Simulation summary

We ran PBE on orthorhombic TiTa2MoSi8 (titanium tantalum molybdenum silicide) [Pmm2] and found that its energy of formation is -0.30 eV/atom.

When orthorhombic In5As3Sb2 [Imm2] is calculated with MACE-MPA-0 (machine-learned potential), the energy of formation is -0.18 eV/atom.

When SnHf3O8 [P3m1] is calculated with MACE-MPA-0+D3(BJ) (machine-learned potential), the energy of formation is -2.89 eV/atom.

When Co4AgPd3 [R-3m] is calculated with WC (remark: doubtful: it includes the strain energy of another functional's geometry), the energy of formation is 0.23 eV/atom.

We ran MACE-MPA-0 (machine-learned potential) on tetragonal Hf4Sn2SiGeO16 [P-4m2] and found that its energy of formation is -2.76 eV/atom.

We ran PBEsol on monoclinic AlSc2N3 (aluminum scandium nitride) [C2/m] (remark: doubtful: it includes the strain energy of another functional's geometry) and found that its energy of formation is -1.74 eV/atom.

When Ti2TaVO8 [Pmm2] is calculated with PBEsol, the energy of formation is -2.81 eV/atom.

We ran r2SCAN on trigonal intermetallic Ni2AuIn2 [P3m1] (remark: doubtful: it includes the strain energy of another functional's geometry) and found that its energy of formation is -0.17 eV/atom.

We ran PBE on rhombohedral Ge4SnSiN8 [R3m] (remark: doubtful: it includes the strain energy of another functional's geometry) and found that its energy of formation is 0.05 eV/atom.

When AgAu [P4/mmm] is calculated with PBEsol, the energy of formation is -0.06 eV/atom. In the lab, Ag0.5Au0.5 (alloy, Fm-3m) shows a formation enthalpy of -0.95 kcal/mol (solid solution).

When a sheet of scacchite (MnCl2) [R-3m] (1 layer) is calculated with SevenNet-l3i5 (machine-learned potential) (remark: not the ground state; doubtful: it includes the strain energy of another functional's geometry), the energy of formation is -1.15 eV/atom.

We ran PBEsol on SnSiO4 [Pnc2] and found that its energy of formation is -2.17 eV/atom.